compound, symmetry, case, theory, remark, result
Ag2ZnSiS4, Pc, neutral S vacancy, r2SCANh, -, change in total cell magnetization due to one vacancy 0.00 μ_B
cubic Hg3BeTe4, "P-43m, #215", -, r2SCAN+rVV10, -, calculated density 7.46 g/cm^3; E_compound − E_competing phases 28 meV atom⁻¹; E_coh 2.22 eV atom⁻¹
tetragonal Mg2HgCdSe4, "I-42m, #121", -, r2SCAN+rVV10, -, net magnetization 0.00 Bohr magnetons per atom
orthorhombic Y3GaO6, "Cmc21, #36", -, "an optimally tuned hybrid (PBE-based, with a spin-orbit correction)", -, min. direct gap minus E_g (optimally tuned hybrid DFT) 0.12 eV
monoclinic VNi4Ge, "C2/m, #12", -, r²SCAN, 72% if the elements aren't told apart, largest {hkl} Wulff area fraction 32 %
Ti3O4F, C2/m, -, r²SCAN, -, calculated E_g^dir 0.21 eV
GdNi2Zn3, P6/mmm, -, r²SCAN, -, shear modulus G 51 GPa; Young modulus 134 GPa
MgTa3Os4, I4/mmm, (101) surface, r²SCAN, -, surface energy 2.88 J/m^2
orthorhombic Si2Te, "Cmcm, #63", (010) surface, r2SCAN+U+rVV10, -, vacuum work function 4.13 eV
trigonal Al35ZrN36, "P3m1, #156", -, r²SCAN, -, shear modulus G 118 GPa; Young modulus 297 GPa
NdCuOTe, P4/nmm, -, HSE06, -, enthalpy of formation -1.99 eV atom⁻¹
monoclinic FeAsTe, "P21/c, #14", -, r²SCAN, -, lowest formation energy of an A_B + B_A antisite defect pair 0.56 eV
Cu8Au(BC4N4)7(CN)4, P-42m, -, r²SCAN, -, enthalpy of formation 0.26 eV atom⁻¹
CaC2-III, -, -, HSE06, -, calculated E_g^dir 4.11 eV
Hf2TcCo, Fm-3m, -, r²SCAN, -, net magnetization 0.00 Bohr magnetons per atom
monoclinic Ge2Te3, "C2/m, #12", -, HSE06, -, calculated energy gap 1.17 eV
rhombohedral KScS2, "R-3m, #166", (10-14) surface, r2SCAN+rVV10, -, ionization energy 4.95 eV
ZrSi2O6, C2/c, interstitial F, "the study of a defect (r2SCAN, against HSE06's band edges)", -, "defect formation energy for a midgap Fermi level, minimized over the allowed atomic chemical potentials 1.07 eV; fluorine interstitial defect formation energy relative to the pure element, with the Fermi level at midgap -1.67 eV"
Zr3CdO, Cmcm, (131) surface, r²SCAN, -, surface energy 1.70 J/m^2
hexagonal Sc3AlC2, "P63/mmc, #194", no spin, r²SCAN, -, calculated density 3.11 g/cm^3; E_coh 5.62 eV atom⁻¹; DOS at E_F 0.931 per eV per atom
tetragonal Zr3TiO8, "I-42m, #121", -, r²SCAN, -, calculated energy gap 3.88 eV
monoclinic Ni15O16, "C2/m, #12", -, r²SCAN, the magnetic order is undecided, highest magnetic moment on any atom 1.58 μ_B; saturation magnetisation μ_0M_s 0.00 T; modulus of the electron spin polarization P(E_F) 100 %; energy change from FM to the most stable non-FM ordering -129 meV per magnetic atom
tetragonal DyRh2P2, "P4/nmm, #129", (111) surface, r²SCAN, -, surface energy 1.15 J/m^2
BaHf(PO4)2, C2/m, -, r2SCAN+rVV10, -, net magnetization 0.00 Bohr magnetons per atom